Relaxed structures from a DFT study of Zr on Hf's site next to interstitial O in HfO2 (Pca21); at a 3-fold site of O

They can include metastable forms, forms that only their symmetry keeps from distorting, and reference structures, such as a clean host or a free molecule. Many lattices were held, and may come from another functional. Learned potentials proposed many of the starting structures, and made any amorphous part.

A supercell with the defect (31 Hf, 65 O and 1 Zr atoms), relaxed in r2SCAN:
97
Lattice="10.4922 0 0 0 5.0301 10.1176 5.2461 -10.0602 0" pbc="T T T"
Hf 8.059 -6.201 0.013
Hf 10.669 -3.878 0.014
Hf 2.796 -1.177 0.021
O 6.63 -0.275 1.206
O 9.293 0.149 1.214
O 6.651 -5.238 1.27
O 11.92 -5.244 1.278
O 9.303 -4.862 1.277
O 4.025 -4.846 1.264
O 1.404 -0.193 1.268
O 4.028 0.197 1.267
O 11.197 -7.915 1.688
O 13.891 -7.255 1.703
O 5.957 -7.9 1.832
O 8.594 -7.194 1.847
O 11.199 -2.867 1.82
O 8.569 -2.166 1.819
O 5.925 -2.894 1.851
O 3.317 -2.144 1.858
Hf 7.734 1.081 2.331
Hf 5.074 -6.199 2.535
Hf 7.706 -3.867 2.523
Hf 12.94 -3.856 2.538
Hf 5.079 -1.174 2.533
Hf 10.331 -1.18 2.52
Hf 2.453 1.174 2.526
Hf 10.387 -6.247 2.553
O 12.511 -7.505 3.728
O 9.065 0.246 3.75
O 6.482 -5.218 3.796
O 11.676 -5.115 3.801
O 3.88 -4.785 3.779
O 9.082 -4.84 3.801
O 1.206 -0.186 3.792
O 6.461 -0.054 3.76
O 3.819 0.19 3.805
O 7.168 -2.823 4.327
O 9.785 -2.124 4.346
O 9.849 -7.199 4.384
O 15.066 -7.153 4.401
O 12.416 -2.852 4.366
O 4.571 -2.114 4.388
O 1.942 2.16 4.361
Hf 5.444 -3.833 5.047
Hf 8.025 -1.117 5.034
Hf 8.043 -6.191 5.059
Zr 13.332 -6.098 5.145
Hf 10.63 -3.83 5.069
Hf 2.764 -1.176 5.067
Hf 5.295 1.111 5.134
Hf 10.662 1.186 5.051
O 7.161 2.095 5.099
O 6.656 -5.219 6.317
O 11.859 -5.215 6.341
O 9.259 -4.834 6.329
O 14.536 -4.796 6.327
O 6.593 -0.245 6.319
O 11.862 -0.191 6.322
O 9.237 0.227 6.305
O 3.963 0.179 6.352
O 8.56 -2.148 6.843
O 5.947 -2.887 6.896
O 11.183 -2.856 6.891
O 3.311 -2.16 6.888
O 0.684 2.158 6.892
O 3.305 2.861 6.881
O 5.837 2.055 7.083
O 8.552 2.948 7.056
Hf 10.303 -6.217 7.611
Hf 15.591 -6.19 7.61
Hf 7.707 -3.848 7.584
Hf 12.937 -3.85 7.603
Hf 5.074 -1.187 7.596
Hf 10.298 -1.157 7.574
Hf 2.427 1.17 7.606
Hf 7.673 1.168 7.593
O 11.727 -5.25 8.835
O 9.084 -4.855 8.847
O 14.358 -4.823 8.844
O 6.486 -5.221 8.86
O 6.487 -0.225 8.859
O 11.708 -0.207 8.855
O 3.85 0.196 8.856
O 9.092 0.201 8.85
O 7.191 -2.876 9.425
O 12.426 -2.89 9.4
O 4.565 -2.167 9.382
O 9.777 -2.177 9.365
O 1.94 2.147 9.427
O 9.844 2.873 9.445
O 7.197 2.106 9.464
O 4.555 2.883 9.466
Hf 10.646 -3.877 10.072
Hf 5.437 -3.849 10.109
Hf 13.301 -1.179 10.106
Hf 5.418 1.158 10.116
Hf 8.066 3.815 10.065

A supercell with the defect (31 Hf, 65 O and 1 Zr atoms), relaxed in HSE06:
97
Lattice="10.4922 0 0 0 5.0301 10.1176 5.2461 -10.0602 0" pbc="T T T"
Hf 5.436 -8.874 0
Hf 8.058 -6.205 0.02
Hf 5.418 -3.869 0.007
Hf 10.669 -3.875 0.021
Hf 2.796 -1.18 0.029
O 6.643 -0.261 1.211
O 9.301 0.143 1.222
O 6.664 -5.225 1.274
O 11.932 -5.233 1.281
O 4.038 -4.858 1.269
O 9.314 -4.872 1.279
O 1.415 -0.183 1.273
O 4.039 0.187 1.273
O 11.208 -7.903 1.679
O 13.904 -7.266 1.691
O 5.969 -7.888 1.82
O 8.603 -7.205 1.833
O 5.935 -2.881 1.839
O 11.207 -2.857 1.808
O 3.326 -2.155 1.847
O 8.578 -2.177 1.808
Hf 7.738 1.086 2.339
Hf 5.076 -6.202 2.542
Hf 7.706 -3.862 2.532
Hf 12.939 -3.853 2.547
Hf 5.079 -1.176 2.541
Hf 10.331 -1.184 2.529
Hf 2.454 1.178 2.535
Hf 10.386 -6.249 2.557
O 12.512 -7.494 3.729
O 6.471 -5.207 3.8
O 11.664 -5.107 3.801
O 9.071 -4.851 3.804
O 3.868 -4.796 3.785
O 1.193 -0.174 3.796
O 6.448 -0.045 3.763
O 3.808 0.18 3.813
O 9.053 0.231 3.753
O 7.158 -2.813 4.317
O 9.777 -2.137 4.334
O 7.181 -7.89 4.35
O 9.841 -7.212 4.368
O 15.061 -7.164 4.389
O 12.406 -2.84 4.352
O 4.562 -2.126 4.376
Hf 8.026 -1.122 5.043
Hf 8.044 -6.194 5.067
Hf 5.443 -3.83 5.055
Hf 10.631 -3.83 5.075
Hf 2.763 -1.181 5.075
Hf 5.292 1.112 5.142
Hf 10.663 1.19 5.061
O 7.15 2.11 5.066
Zr 13.339 -6.104 5.153
O 6.669 -5.209 6.322
O 11.877 -5.204 6.342
O 9.272 -4.845 6.334
O 14.549 -4.812 6.33
O 6.602 -0.235 6.323
O 11.873 -0.182 6.327
O 9.247 0.216 6.309
O 3.972 0.168 6.359
O 8.569 -2.16 6.834
O 5.955 -2.877 6.885
O 11.191 -2.845 6.878
O 3.321 -2.174 6.874
O 0.694 2.168 6.882
O 3.315 2.849 6.869
O 8.564 2.932 7.033
O 5.846 2.066 7.069
Hf 10.304 -6.222 7.619
Hf 15.589 -6.196 7.619
Hf 7.707 -3.846 7.592
Hf 12.936 -3.847 7.611
Hf 5.075 -1.191 7.604
Hf 10.299 -1.161 7.581
Hf 2.428 1.173 7.613
Hf 7.671 1.171 7.601
O 11.713 -5.238 8.839
O 14.343 -4.837 8.848
O 6.473 -5.21 8.865
O 9.072 -4.864 8.853
O 6.473 -0.214 8.864
O 11.696 -0.195 8.858
O 3.839 0.185 8.862
O 9.079 0.189 8.854
O 7.18 -2.864 9.413
O 12.416 -2.878 9.387
O 4.555 -2.18 9.368
O 9.769 -2.188 9.355
O 7.187 2.119 9.449
O 1.93 2.16 9.415
O 9.832 2.861 9.434
O 4.545 2.872 9.453
Hf 10.645 -3.872 10.081
Hf 13.301 -1.184 10.115
Hf 8.064 3.812 10.076

A supercell with the defect (31 Hf, 65 O and 1 Zr atoms), relaxed in PBEsol:
97
Lattice="10.4922 0 0 0 5.0301 10.1176 5.2461 -10.0602 0" pbc="T T T"
Hf 8.061 -6.202 0.011
Hf 10.67 -3.88 0.012
Hf 2.798 -1.178 0.019
O 6.626 -0.281 1.209
O 9.293 0.149 1.217
O 6.649 -5.241 1.274
O 11.919 -5.245 1.282
O 9.303 -4.862 1.282
O 4.024 -4.847 1.269
O 1.404 -0.195 1.273
O 4.028 0.197 1.272
O 11.197 -7.919 1.688
O 13.89 -7.253 1.707
O 5.957 -7.901 1.829
O 8.596 -7.194 1.842
O 5.926 -2.897 1.847
O 11.2 -2.869 1.818
O 8.57 -2.165 1.816
O 3.32 -2.145 1.856
Hf 7.732 1.079 2.329
Hf 5.073 -6.199 2.535
Hf 7.705 -3.869 2.519
Hf 12.939 -3.858 2.535
Hf 5.079 -1.174 2.532
Hf 10.331 -1.18 2.519
Hf 2.452 1.174 2.524
Hf 10.389 -6.249 2.553
O 12.52 -7.498 3.725
O 6.486 -5.22 3.8
O 11.681 -5.12 3.808
O 3.884 -4.78 3.783
O 9.086 -4.837 3.805
O 1.206 -0.187 3.796
O 6.463 -0.048 3.765
O 3.817 0.19 3.809
O 9.065 0.249 3.754
O 7.166 -2.822 4.321
O 9.785 -2.122 4.344
O 9.843 -7.201 4.376
O 15.065 -7.147 4.404
O 12.415 -2.853 4.363
O 4.571 -2.111 4.388
O 1.939 2.159 4.357
Hf 5.446 -3.833 5.044
Hf 8.027 -1.115 5.031
Hf 10.662 1.187 5.049
Hf 8.045 -6.191 5.056
Zr 13.337 -6.09 5.144
Hf 10.631 -3.831 5.068
Hf 2.763 -1.176 5.065
Hf 5.29 1.11 5.135
O 7.134 2.125 5.098
O 6.656 -5.219 6.321
O 11.859 -5.215 6.347
O 9.259 -4.834 6.333
O 14.536 -4.793 6.331
O 6.593 -0.245 6.322
O 11.861 -0.192 6.327
O 9.236 0.228 6.309
O 3.959 0.178 6.359
O 8.56 -2.148 6.838
O 5.948 -2.888 6.893
O 11.184 -2.857 6.889
O 3.311 -2.159 6.886
O 0.685 2.157 6.89
O 3.308 2.86 6.876
O 8.552 2.949 7.047
O 5.838 2.052 7.079
Hf 10.303 -6.216 7.608
Hf 15.59 -6.189 7.606
Hf 12.936 -3.851 7.602
Hf 7.707 -3.849 7.582
Hf 5.073 -1.187 7.595
Hf 10.296 -1.156 7.571
Hf 2.424 1.17 7.605
Hf 7.672 1.167 7.59
O 11.728 -5.252 8.84
O 14.359 -4.823 8.848
O 6.488 -5.224 8.863
O 9.084 -4.857 8.851
O 6.489 -0.228 8.863
O 11.709 -0.21 8.86
O 3.852 0.196 8.862
O 9.093 0.201 8.855
O 7.191 -2.878 9.421
O 12.427 -2.894 9.402
O 4.564 -2.166 9.381
O 9.777 -2.179 9.361
O 1.94 2.144 9.426
O 9.843 2.872 9.439
O 7.197 2.104 9.459
O 4.555 2.882 9.461
Hf 5.439 -3.851 10.107
Hf 10.647 -3.88 10.07
Hf 13.302 -1.18 10.105
Hf 5.42 1.155 10.113
Hf 8.068 3.815 10.063

A supercell with the defect (31 Hf, 65 O and 1 Zr atoms), relaxed in RPBE:
97
Lattice="10.4922 0 0 0 5.0301 10.1176 5.2461 -10.0602 0" pbc="T T T"
Hf 8.059 -6.198 0.003
Hf 10.671 -3.882 0.003
Hf 2.798 -1.174 0.009
O 6.612 -0.295 1.196
O 9.283 0.157 1.2
O 6.629 -5.258 1.263
O 11.903 -5.26 1.271
O 4.005 -4.83 1.257
O 9.285 -4.846 1.27
O 1.39 -0.208 1.26
O 4.013 0.213 1.258
O 11.179 -7.932 1.708
O 13.878 -7.24 1.715
O 11.181 -2.888 1.84
O 8.55 -2.144 1.839
O 5.938 -7.92 1.853
O 8.577 -7.172 1.868
O 5.906 -2.915 1.871
O 3.299 -2.124 1.879
Hf 7.729 1.077 2.315
Hf 5.069 -6.198 2.528
Hf 10.382 -6.241 2.544
Hf 7.703 -3.869 2.509
Hf 12.94 -3.859 2.526
Hf 5.079 -1.171 2.523
Hf 10.33 -1.177 2.509
Hf 2.452 1.171 2.515
O 12.528 -7.52 3.741
O 9.082 0.267 3.74
O 6.498 -5.234 3.787
O 11.696 -5.134 3.799
O 3.892 -4.773 3.773
O 9.1 -4.823 3.791
O 1.223 -0.201 3.784
O 6.479 -0.067 3.754
O 3.837 0.206 3.793
O 7.185 -2.84 4.342
O 9.864 -7.178 4.407
O 15.078 -7.127 4.431
O 12.434 -2.874 4.388
O 4.588 -2.094 4.408
O 9.802 -2.102 4.365
O 1.956 2.141 4.38
Hf 8.044 -6.189 5.047
Hf 5.445 -3.836 5.034
Hf 8.026 -1.111 5.02
Hf 10.66 1.185 5.039
Zr 13.325 -6.089 5.137
Hf 10.631 -3.831 5.058
Hf 2.765 -1.171 5.053
Hf 5.301 1.113 5.124
O 7.192 2.074 5.123
O 6.639 -5.232 6.307
O 11.84 -5.233 6.333
O 9.243 -4.818 6.319
O 14.516 -4.776 6.317
O 6.582 -0.259 6.311
O 11.848 -0.205 6.313
O 3.948 0.197 6.34
O 9.225 0.242 6.3
O 5.93 -2.905 6.913
O 11.166 -2.878 6.911
O 3.291 -2.137 6.909
O 8.543 -2.13 6.859
O 11.156 2.139 6.912
O 3.286 2.883 6.902
O 5.819 2.035 7.104
O 8.526 2.977 7.087
Hf 10.303 -6.215 7.598
Hf 15.59 -6.184 7.596
Hf 12.936 -3.853 7.591
Hf 7.707 -3.85 7.572
Hf 5.072 -1.184 7.584
Hf 10.297 -1.155 7.562
Hf 2.423 1.169 7.595
Hf 7.677 1.167 7.587
O 11.744 -5.266 8.826
O 9.099 -4.842 8.837
O 14.378 -4.802 8.835
O 6.505 -0.242 8.849
O 11.723 -0.224 8.847
O 3.866 0.212 8.847
O 9.11 0.217 8.843
O 6.504 -5.239 8.85
O 7.211 -2.896 9.444
O 12.444 -2.912 9.422
O 9.793 -2.159 9.382
O 4.584 -2.145 9.4
O 1.959 2.125 9.449
O 7.217 2.081 9.49
O 4.575 2.903 9.486
O 9.864 2.892 9.462
Hf 8.069 3.817 10.049
Hf 5.439 -3.852 10.097
Hf 10.648 -3.88 10.061
Hf 13.302 -1.176 10.092
Hf 5.418 1.153 10.104
